Computed values

Pd<sub>5</sub>HgSe (space group P4/mmm, No. 123), neutral palladium interstitial, 28 atoms per supercell, pure elements as reference; r2SCAN+SOC; defect formation energy: 1.34 eV
Pb<sub>3</sub>Sn<sub>3</sub>Se<sub>2</sub>Te<sub>4</sub> (space group Cm, No. 8), neutral lead-on-tellurium antisite defect (site 2 of 4), 36 atoms per supercell, pure elements as reference; GGA-PBEsol (remark: doubtful); defect formation energy: 1.62 eV
BaAlSiF (space group P4/nmm, No. 129), neutral silicon vacancy, 32 atoms per supercell, pure elements as reference; rVV10 (remark: doubtful: it includes the strain energy of another functional's geometry); defect formation energy: 1.30 eV
Nb<sub>2</sub>CuAl<sub>3</sub> (space group R-3m, No. 166), neutral aluminum vacancy, 24 atoms per supercell, pure elements as reference; r2SCAN+SOC (remark: doubtful: it includes the strain energy of another functional's geometry); defect formation energy: 3.21 eV
Ti<sub>2</sub>FeRh<sub>5</sub>B<sub>2</sub> (space group P4/mbm, No. 127), neutral boron vacancy, 40 atoms per supercell, pure elements as reference; GGA-PBEsol; defect formation energy: 1.02 eV
Rh<sub>2</sub>Pt<sub>9</sub>Au (space group P4/mmm, No. 123), neutral nitrogen at an interstitial site, 24 atoms per supercell, pure elements as reference; r²SCAN; defect formation energy: 1.97 eV
Zr<sub>3</sub>WN<sub>6</sub> (space group Cmc2<sub>1</sub>, No. 36), neutral zirconium vacancy (site 2 of 2), 40 atoms per supercell, pure elements as reference; r²SCAN; defect formation energy: 8.33 eV
Ga<sub>5</sub>N<sub>2</sub>As<sub>3</sub> (space group C2, No. 5), neutral gallium vacancy (site 3 of 3), 30 atoms per supercell, pure elements as reference; r²SCAN; defect formation energy: 3.61 eV
RhBi4 (space group C2/m), neutral Bi vacancy, 30-atom cell, Rh-rich; r²SCAN; defect formation energy: 0.35 eV
Zn<sub>7</sub>S<sub>6</sub>Se (space group R3m, No. 160), neutral sulfur vacancy (site 2 of 6), 42 atoms per supercell, pure elements as reference; GGA-PBEsol; defect formation energy: 3.75 eV
Y<sub>5</sub>InGa<sub>2</sub> (space group I4/mcm, No. 140), neutral yttrium vacancy (4-fold site), 32 atoms per supercell, pure elements as reference; r²SCAN; defect formation energy: 1.68 eV
Sc<sub>4</sub>RhNi<sub>2</sub> (space group R-3m, No. 166), neutral nickel interstitial, 28 atoms per supercell, pure elements as reference; r²SCAN; defect formation energy: -1.04 eV
PtPdAl (space group Pnma, No. 62), neutral platinum-on-palladium antisite defect, 24 atoms per supercell, pure elements as reference; HSE06 (remark: doubtful: it includes the strain energy of another functional's geometry); defect formation energy: -0.02 eV
TiNbZnSn (space group Pmmm, No. 47), neutral tin-on-zinc antisite defect, 32 atoms per supercell, pure elements as reference; HSE06 (remark: doubtful: it includes the strain energy of another functional's geometry); defect formation energy: 0.64 eV
ZrPtIn<sub>5</sub> (space group P4/mmm, No. 123), neutral carbon at an interstitial site, 28 atoms per supercell, pure elements as reference; PET-OMat-S (machine-learned potential); defect formation energy: 2.76 eV
Ta<sub>4</sub>VMoC<sub>4</sub> (space group P-1, No. 2), neutral tantalum vacancy (site 1 of 2), 30 atoms per supercell, pure elements as reference; r²SCAN; defect formation energy: 3.62 eV
CuGePSe (space group R3m, No. 160), neutral phosphorus-on-selenium antisite defect, 28 atoms per supercell, pure elements as reference; GGA-PBEsol; defect formation energy: 0.51 eV
Ti<sub>2</sub>W<sub>4</sub>CN<sub>5</sub> (space group P3m1, No. 156), neutral titanium vacancy (next to 6 N), 48 atoms per supercell, pure elements as reference; GGA-PBEsol; defect formation energy: 3.21 eV
TiPdNiAl (space group F-43m), neutral Ti-on-Ni antisite, 32-atom cell, from the pure elements; SCAN (remark: doubtful: it includes the strain energy of another functional's geometry); defect formation energy: 1.04 eV
Zr<sub>3</sub>Ti<sub>4</sub>NiSi<sub>8</sub> (space group Pm, No. 6), neutral silicon vacancy (site 4 of 8), 32 atoms per supercell, pure elements as reference; LDA (remark: doubtful: it includes the strain energy of another functional's geometry); defect formation energy: 2.98 eV
ordered YHf<sub>0.5</sub>Zr<sub>0.5</sub>N<sub>2</sub> (space group P2/m, No. 10), neutral yttrium vacancy (site 1 of 2), 64 atoms per supercell, pure elements as reference; r²SCAN (remark: doubtful); defect formation energy: 2.71 eV
Ca5MgS6 (space group C2/m), neutral Li interstitial, 36-atom cell, from the pure elements; r²SCAN; defect formation energy: 1.21 eV
Ag4CuIn (space group P4/mmm), neutral Cu vacancy, 24-atom cell, from the pure elements; HSE06 (remark: doubtful: it includes the strain energy of another functional's geometry); defect formation energy: 0.47 eV
Ag<sub>2</sub>MnGeS<sub>4</sub> (space group I-4, No. 82), neutral manganese vacancy, 32 atoms per supercell, pure elements as reference; OFR2 (remark: doubtful: it includes the strain energy of another functional's geometry); defect formation energy: 2.71 eV
Be<sub>17</sub>Ta<sub>2</sub> (space group R-3m, No. 166), neutral tantalum vacancy, in the beryllium-rich limit, using a cell of 38 atoms; r²SCAN; defect formation energy: 1.79 eV
In3Ga2P2Sb3 (space group C2), neutral Ga vacancy, 30-atom cell, from the pure elements; GGA-PBEsol; defect formation energy: 2.49 eV
TaRu<sub>5</sub>Al<sub>4</sub> (space group P-1, No. 2), neutral aluminum-on-ruthenium antisite defect (next to 6 Al, 6 Ru and 2 Ta), 30 atoms per supercell, pure elements as reference; rev-vdW-DF2 (remark: doubtful: it includes the strain energy of another functional's geometry); defect formation energy: 0.67 eV
Sr<sub>3</sub>AlO (space group Pm-3m, No. 221), neutral hydrogen at an interstitial site, 40 atoms per supercell, pure elements as reference; MACE-MPA-0 (machine-learned potential); defect formation energy: -0.50 eV
Ge3Si (space group P-1), neutral Ge vacancy (site 2 of 6), 32-atom cell, Si-rich; LDA (remark: doubtful: it includes the strain energy of another functional's geometry); defect formation energy: 2.40 eV
HfIr4Al3 (space group P4/mmm), neutral Ir vacancy, 32-atom cell, from the pure elements; HSE06 (remark: doubtful: it includes the strain energy of another functional's geometry); defect formation energy: 2.34 eV
Mg<sub>4</sub>ScZn<sub>5</sub> (space group P4/mmm, No. 123), neutral scandium vacancy, 40 atoms per supercell, pure elements as reference; PET-MAD-S 1.6 (machine-learned potential); defect formation energy: 2.00 eV
HfZr12Al3 (space group P4/mmm), neutral Zr vacancy (site 1 of 5), 32-atom cell, from the pure elements; HSE06 (remark: doubtful: it includes the strain energy of another functional's geometry); defect formation energy: 2.79 eV